DFT results

InGaZnO4 (amorphous, low density, 5.24 g/cm³), O atom (bonded to 1 In, 1 Ga and 1 Zn; 3.58 Å from the defect) at an O vacancy (charge 0; the missing O was bonded to 1 Ga and 2 Zn; nearest metals Ga at 1.4 Å, Zn at 1.6 Å, Zn at 2.4 Å, Zn at 3.2 Å and In at 3.5 Å)
functional: HSE06 on r2SCAN geometries
remark: such values missed their lab check; a learned potential made the glass
C_Q(¹⁷O): 5.55 MHz